According to r²SCAN, the (010) surface of ZrSn2O6 [Cmmm] has a surface energy of 1.17 J/m².